| Compound | Space group | System | Theory | Surface energy σ [J/m^2] |
|---|---|---|---|---|
| La₂BiTe₃ (lanthanum bismuth telluride) | P4̄m2, tetragonal | (111)-oriented surface | r2SCAN+rVV10 | 0.62 |
| W₃Mo intermetallic | Fm3̄m, cubic | (110)-oriented surface | r²SCAN | 3.41 |